Calculated properties

r2SCAN gives gallium oxide (Ga₃O₄) (Fd-3m) ([001] axis strained uniaxially by -0.8%) an electronic DOS in a window of about ±0.4 eV centered on the Fermi energy of 0.203 states/eV per atom, a strain energy per atom of 0.307 meV per atom and a σ (uniaxial, tension positive) of -1.115 GPa. PBEsol predicts that Ta6HfC7 (Immm) has an electronic DOS in a window of about ±0.4 eV centered on the Fermi energy of 0.299 states/eV per atom.